At the PBEsol level, an isolated sheet of GaBCO (remark: doubtful) shows an electron affinity of 4.68 eV.
According to PBEsol+D3, a sheet of Sn4S5Se3 (+2.4% biaxial strain in its plane) (remark: doubtful) has an electron affinity of 5.36 eV.
At the optB88-vdW level, an isolated sheet of Ge2SSe (-1% biaxial strain in its plane) shows an electron affinity of 3.35 eV.
According to PBE, an isolated sheet of AlCl3 (aluminum chloride) has an electron affinity of 2.43 eV.
According to WC, an isolated sheet of Hf3S4Se2 (+0.75% biaxial strain in its plane) (remark: doubtful) has an electron affinity of 4.94 eV.
According to HSE06@PBE, an isolated sheet of CdF2 (cadmium fluoride) has an electron affinity of 4.46 eV.
According to PBE, an isolated sheet of HgCdBr4 has an electron affinity of 4.82 eV.
According to PBE, an isolated sheet of SnHfS4 (on the lattice of TiSnS4) has an electron affinity of 6.17 eV.
According to HSE06, an isolated sheet of CoCr3S4Br4 (-1.2% uniaxial strain along a shortest lattice vector) has an electron affinity of 5.60 eV.
According to RPBE, an isolated sheet of MoSe2 (molybdenum diselenide) has an electron affinity of 3.89 eV.
According to r2SCAN, an isolated sheet of ZrS2 (zirconium disulfide) (-0.75% uniaxial strain along a shortest lattice vector) has an electron affinity of 5.25 eV.
According to PBE0@PBE, an isolated sheet of As2S3 (arsenic trisulfide) (on the lattice of As2Se3) has an electron affinity of 4.49 eV.
According to PBE0@PBE, an isolated sheet of SnSb2Te4 has an electron affinity of 3.82 eV.
At the r2SCAN level, an isolated sheet of InS (indium monosulfide) (-1.5% uniaxial strain in its plane, at right angles to a shortest lattice vector) shows an electron affinity of 4.47 eV.
At the PBE level, an isolated sheet of WSeTe (+1.6% biaxial strain in its plane) (remark: doubtful) shows an electron affinity of 4.15 eV.
According to PBEsol+D3(BJ), an isolated sheet of BiSbTe3 (+0.8% biaxial strain in its plane) has an electron affinity of 4.30 eV.
At the HSE06@PBE level, an isolated sheet of InSe (indium monoselenide) shows an electron affinity of 3.55 eV.
According to PBE, an isolated sheet of MoO3 (molybdenum trioxide) (+0.75% biaxial strain in its plane) has an electron affinity of 6.54 eV.
At the PBEsol+D3(BJ) level, an isolated sheet of Zn2PI (on the lattice of Zn2PBr) (remark: doubtful) shows an electron affinity of 2.09 eV.
At the LDA level, an isolated sheet of SnZnO2 shows an electron affinity of 3.05 eV.
According to PBE, an isolated sheet of VS2 (vanadium disulfide) (on the lattice of NbS2) has an electron affinity of 5.87 eV.
At the r2SCAN level, an isolated sheet of GeSe (germanium selenide) (+2% uniaxial strain in its plane, at right angles to a shortest lattice vector, other dimensions held) shows an electron affinity of 3.28 eV.
According to PBEsol, an isolated sheet of MoSeTe (remark: doubtful) has an electron affinity of 3.52 eV.
According to LDA, an isolated sheet of HfS2 (hafnium disulfide) has an electron affinity of 5.40 eV.
At the HSE06 level, an isolated sheet of SnZrS2Se2 (+1.5% biaxial strain in its plane) (remark: doubtful) shows an electron affinity of 5.99 eV.
According to HSE06, an isolated sheet of Pb4S3Se (remark: doubtful) has an electron affinity of 3.06 eV.
At the HSE06@PBE level, an isolated sheet of InAl5Te3Se3 (+1% biaxial strain in its plane) (remark: doubtful) shows an electron affinity of 3.44 eV.
According to HSE06@PBE, an isolated sheet of SnGe3Se4 (-0.8% biaxial strain in its plane) (remark: doubtful) has an electron affinity of 3.18 eV.
At the PBE level, a sheet of BP shows an electron affinity of 4.22 eV.
At the HSE06@PBE level, an isolated sheet of Zr3Hf2S10 shows an electron affinity of 4.79 eV.
According to LDA, an isolated sheet of SnSiS2Se2 (remark: doubtful) has an electron affinity of 6.12 eV.
At the HSE06 level, an isolated sheet of Cd2Mg2I5Cl3 shows an electron affinity of 3.52 eV.